{"compound": "SiGe (F-43m) with Pb on 3.12% of the Si sites (7.3×10²⁰ cm⁻³)", "system": "ordered alloy, periodic array of neutral dopants, at the undoped r2SCAN lattice, site symmetry -43m", "method": "r2SCAN", "remark": "not checked against measurements", "mean NN distance dNN of Pb [Å]": 2.614, "magnitude of the Pb off-centring from the lattice site [Å]": 0.00, "mean radius R1 of the replaced atom's first coordination shell in the dopant-free host [Å]": 2.402}